| Crystal | Symmetry | Functional | Result |
|---|---|---|---|
| triclinic niobium(V) iodide | P-1, #2 | r2SCAN+rVV10 | electron mass (at 18° from [111]) 1.6 m_e; electron mass (at 16° from [1−1−1]) 3.7 m_e; electron mass (at 14° from [110]) 5.2 m_e |
| Mn2ScS4 | P41 | r²SCAN | electron mass (in the ab plane) 16 m_e; electron mass (along c) 14 m_e |
| monoclinic FeMn11O48P12 | Pm, #6 | r2SCAN+U | electron mass (along b) 0.80 m_e; electron mass (along c) 3.2 m_e |
| Sr2CdReO6 | C2/m | r²SCAN | electron mass (at 17° from the normal to the ab plane) 2.3 m_e; electron mass (along b) 2.5 m_e; electron mass (at 17° from a) 4.5 m_e |
| hexagonal CuP2Rb5 | P63/mmc, #194 | r2SCAN+rVV10 | electron mass (in the ab plane) 0.36 m_e; electron mass (along c) 0.23 m_e |
| LiSrBr3 | C2/c | r2SCAN+rVV10 | electron mass (at 11° from c) 0.34 m_e; electron mass (along b) 0.38 m_e; electron mass (at 11° from the normal to the bc plane) 0.42 m_e |
| orthorhombic Al4S7Sn | Pmn21, #31 | r²SCAN | electron mass (along c) 0.59 m_e; electron mass (along b) 1.9 m_e; electron mass (along a) 4.4 m_e |
| rhombohedral Br8MnSn3 | R-3m, #166 | r2SCAN+U+rVV10 | electron mass (in the ab plane) 0.39 m_e; electron mass (along c) 15 m_e |
| rhombohedral CH6F6N3P | R-3m, #166 | r2SCAN+rVV10 | electron mass (in the ab plane) 0.68 m_e; electron mass (along c) 1.0 m_e |
| beta-titanium phosphate dihydrogen phosphate | - | r2SCAN+rVV10 | electron mass (along a) 3.2 m_e; electron mass (along b) 23 m_e |
| Lu2Ta2O7Cl2 | C2/m | r²SCAN | electron mass (along b) 0.72 m_e; electron mass (along c) 1.9 m_e |
| HgZn3Te4 | Pmn21 | r2SCAN+rVV10 | electron mass (along c) 0.088 m_e; electron mass (along a) 0.10 m_e; electron mass (along b) 0.11 m_e |
| rhombohedral CrF10Mn4 | R-3m, #166 | r2SCAN+U | electron mass (in the ab plane) 0.51 m_e; electron mass (along c) 0.70 m_e |
| tetragonal BaBe2N2 | I4/mcm, #140 | r²SCAN | electron mass (in the ab plane) 0.56 m_e; electron mass (along c) 0.37 m_e |
| tetragonal CoNa5O2Te | P4/mmm, #123 | r²SCAN | electron mass (in the ab plane) 0.66 m_e; electron mass (along c) 1.1 m_e |
| RbNd(CO3)2 | C2/c | r²SCAN | electron mass (at 4° from the normal to the bc plane) 0.91 m_e; electron mass (along b) 1.0 m_e; electron mass (at 4° from c) 2.8 m_e |
| orthorhombic Cl2ORa2 | Ibam, #72 | r2SCAN+rVV10 | electron mass (along b) 0.36 m_e; electron mass (along c) 0.38 m_e; electron mass (along a) 0.39 m_e |
| alpha-MnCl2·4H2O | - | r2SCAN+U+rVV10 | electron mass (at 6° from the normal to the ab plane) 0.42 m_e; electron mass (at 6° from a) 0.43 m_e; electron mass (along b) 0.44 m_e |
| orthorhombic N2SSr4 | Cmcm, #63 | r²SCAN | electron mass (along c) 0.33 m_e; electron mass (along b) 0.37 m_e; electron mass (along a) 0.37 m_e |
| CsUO3F | P21/m | r²SCAN | electron mass (along b) 6.3 m_e |
| orthorhombic vanadium(IV) selenide | Cmce, #64 | r2SCAN+rVV10 | electron mass (along b) 0.82 m_e; electron mass (along a) 0.91 m_e |
| orthorhombic F5K2Ti | Pnma, #62 | r2SCAN+U | electron mass (along b) 8.0 m_e |
| monoclinic AsCsSe3 | P21, #4 | r2SCAN+rVV10 | electron mass (at 20° from the normal to the bc plane) 0.47 m_e; electron mass (along b) 0.62 m_e; electron mass (at 20° from c) 1.3 m_e |
| orthorhombic CaCuS3Y | Cmcm, #63 | r²SCAN | electron mass (along a) 0.41 m_e; electron mass (along c) 1.2 m_e; electron mass (along b) 1.4 m_e |
| triclinic C15H10BrFO3S | P-1, #2 | r2SCAN+rVV10 | electron mass (at 17° from b) 3.8 m_e; electron mass (at 10° from a) 7.5 m_e; electron mass (at 9° from the normal to the ab plane) 27 m_e |
| Sr6MgRu2O12 | C2/m | r²SCAN | electron mass (along b) 3.4 m_e; electron mass (at 7° from a) 9.6 m_e; electron mass (at 7° from the normal to the ab plane) 31 m_e |
| RbV2IO8 | C2/m | r²SCAN | electron mass (along b) 0.63 m_e; electron mass (along a) 0.97 m_e; electron mass (normal to the ab plane) 36 m_e |
| triclinic Cl3S8Sb | P-1, #2 | r2SCAN+rVV10 | electron mass (at 11° from [011]) 1.9 m_e; electron mass (at 12° from the normal to the bc plane) 3.3 m_e; electron mass (at 26° from [01−1]) 5.0 m_e |
| monoclinic Ca3CeP6Th2 | C2/m, #12 | r2SCAN+rVV10 | electron mass (at 5° from the normal to the ab plane) 7.2 m_e; electron mass (along b) 8.7 m_e; electron mass (at 5° from a) 9.4 m_e |
| orthorhombic CaCuS2ScSe | Cmcm, #63 | r²SCAN | electron mass (along a) 0.46 m_e; electron mass (along c) 1.7 m_e; electron mass (along b) 2.5 m_e |
| trigonal Cl6NiSbTl | P312, #149 | r2SCAN+U+rVV10 | electron mass (in the ab plane) 13 m_e |
| orthorhombic AmCsI3 | Cmcm, #63 | r2SCAN+rVV10 | electron mass (along a) 0.24 m_e; electron mass (along b) 0.76 m_e; electron mass (along c) 1.8 m_e |